DFT results

Crystal & Space group & Case & Theory & Remark & Result \\
\hline
orthorhombic ordered RhGe$_{0.5}$Si$_{0.5}$(100) surface & Pmn2$_{1}$, orthorhombic & 6.4 Å film & DFT (PBE) & - & N(E) within ~0.2 eV of E$_{F}$ 0.468 states/eV per atom \\
3R-NbS$_{2}$ & - & 2D sheet, 3 layers & optB88-vdW & - & N(E) within ~0.2 eV of E$_{F}$ 0.899 states/eV per atom \\
orthorhombic intermetallic PtGa$_{4}$ & Ccce, orthorhombic & - & DFT (PBEsol) & doubtful & N(E) within ~0.2 eV of E$_{F}$ 0.347 states/eV per atom \\
rock-salt InN(001) surface & Fm$\bar{3}$m, cubic & 11.8 Å film & DFT (PBE) & doubtful & N(E) within ~0.2 eV of E$_{F}$ 0.091 states/eV per atom \\
hexagonal Tl(11$\bar{2}$0) surface & P6$_{3}$/mmc, hexagonal & 10.3 Å film & DFT (PBEsol) & doubtful & N(E) within ~0.2 eV of E$_{F}$ 0.550 states/eV per atom \\
monoclinic ordered Sn$_{0.25}$Ge$_{0.75}$(001) surface & C2/m, monoclinic & 21.4 Å film, hydrogen-capped & DFT (PBEsol) & doubtful & N(E) within ~0.2 eV of E$_{F}$ 0.023 states/eV per atom \\
PdNi2 & P-3m1 & (11-20) surface, 5.2 Å film & DFT (PBEsol) & - & N(E) within ~0.2 eV of E$_{F}$ 1.875 states/eV per atom; spin polarization P close to the Fermi level -83.48 %; maximum local spin moment 0.892 Bohr magnetons \\
MoNi4 & I4/m & - & WC & - & N(E) within ~0.2 eV of E$_{F}$ 1.065 states/eV per atom \\